amorphous Si₂N₂O surface with 1.7 NH₂/nm², 3.4 OH/nm² and 3.4 NH/nm², etch step (*NH)2(*O)Si(OH) + HF(g) → (*NH)2SiF(OH) + *OH (HF breaking the Si-O back bond), Si site, starting coordination 2 O (1.62, 1.66 Å) + 2 N (1.70, 1.73 Å), rupture of the 1.66 Å bond, lateral cell area 1.18 nm²
functional: RPBE//r²SCAN+rVV10
remark: not checked against measurements; one patch of a glass that a learned potential made; one site of one small amorphous model; the product has a lower form; the surface is metastable, as it has a lower form
reaction energy (from the separated reactants to the product, at the best site found): -0.52 eV